Computed values

| Compound | Symmetry | experimental value | Functional | Remark | Formation energy per atom [eV atom⁻¹] |
|---|---|---|---|---|---|
| MnAl2O4 spinel | Fd-3m | formation enthalpy = -2104.6 kJ/mol, or -3.116 eV/atom (298 K) | DFT (PBEsol) | not the ground state; doubtful: two programs disagree under PBEsol | -2.64 |
| wolframite-type MgMoO4 | P2/c | MgMoO4 (C2/m): formation enthalpy = -329.9 kcal/mol (298 K) | r2SCAN meta-GGA | - | -2.49 |
| InHg2SrSb | C2/m | - | r2SCAN+rVV10 | doubtful: it includes the strain energy of another functional's geometry | -0.45 |
| GaTa4GeC2 | P-6m2 | - | HSE06 hybrid DFT | doubtful: it includes the strain energy of another functional's geometry | -0.61 |
| Pd5Ag3 | Fmmm | - | HSE06 hybrid DFT | doubtful: it includes the strain energy of another functional's geometry | -0.09 |
| TaNbAs2Se2 | C2/c | - | PET-OMat-S (machine-learned potential) | - | -0.59 |
| Cr9W3Mo | R3m | - | HSE06 hybrid DFT | - | 0.90 |
| Bi2SrLi4 | R-3m | - | r2SCAN+rVV10 | - | -0.79 |
| ZnRu4Ni2Hf | Amm2 | - | r2SCAN meta-GGA | - | -0.06 |
| Zn2PtTa | P4mm | - | HSE06 hybrid DFT | doubtful: it includes the strain energy of another functional's geometry | -0.40 |
| KCNS | Pbcm | formation enthalpy = -200.2 kJ/mol (298 K) | DFT-LDA | doubtful: it includes the strain energy of another functional's geometry | -0.49 |
| InCu3Au2 | P-62m | - | r2SCAN+SOC | doubtful: it includes the strain energy of another functional's geometry | -0.01 |
| Tl2KF7 | Cmmm | - | DFT-LDA | doubtful: it includes the strain energy of another functional's geometry | -2.21 |
| Zn2NBr | Pna21 | - | PET-OMAD-S (machine-learned potential) | - | -0.46 |
| Nb3Mo2CrC4N2 | C2/m | - | r2SCAN meta-GGA | not the ground state; doubtful: it includes the strain energy of another functional's geometry | -0.31 |
| SiBiTe3 | P-31m | - | r2SCAN+rVV10 | - | -0.22 |
| Ga4Rh5Fe | P4/mmm | - | AM05 | doubtful: it includes the strain energy of another functional's geometry | -0.57 |
| Mn3Ga2Al2 | C2/m | - | HSE06 hybrid DFT | doubtful: it includes the strain energy of another functional's geometry | -0.01 |
| HgCu2GeSSe3 | Cm | - | HSE06 hybrid DFT | doubtful: it includes the strain energy of another functional's geometry | -0.37 |
| Ni3CoFe | R3m | - | r2SCAN meta-GGA | - | -0.01 |
| Zr5HfP2As2 | Cm | - | DFT (PBEsol) | - | -1.01 |
| VZr2Hf2Se10 | C2/m | - | PET-OMat-S (machine-learned potential) | doubtful: it includes the strain energy of another functional's geometry | -1.18 |
| Co2Ge3 | C2/c | - | MACE-MPA-0 (machine-learned potential) | - | -0.14 |
| Sn2FeSrBa2O9 | P3m1 | - | r2SCAN meta-GGA | - | -2.34 |